DFT results

Calculations on an O atom (bonded to 4 Zn; 2.86 Å from the defect) at an O vacancy holding one H (charge -1; as H on metal; the missing O was bonded to 1 In, 1 Ga and 1 Zn; nearest metals Ga at 1.4 Å, In at 1.7 Å, Zn at 2.2 Å, Zn at 3.3 Å and In at 3.5 Å) in amorphous InGaZnO4 with HSE06 on r²SCAN geometries (remark: such values missed their lab check; a learned potential made the glass; metals trap two of the electrons, and in HSE06 such forms are almost never as stable as charge +1) yield a ¹⁷O C_Q of 2.43 MHz.